Simulation summary

crystal & space group & case & theory & r$_{min}$(P–Se), charge state q = +5 [Å] & P displacement from the ideal lattice site, charge state +5 [Å] & r$_{min}$(P–Se), charge state q = +3 [Å] & P displacement from the ideal lattice site, charge state +3 [Å] & r$_{min}$(P–Zn), charge state q = +1 [Å] & P displacement from the ideal lattice site, charge state +1 [Å] \\
\hline
MgZn3Se4 & P-43m & P on Se's site, an ordered alloy & DD-RSH-CAM & 2.28 & 2.16 & 2.28 & 1.61 & 2.36 & 0.86 \\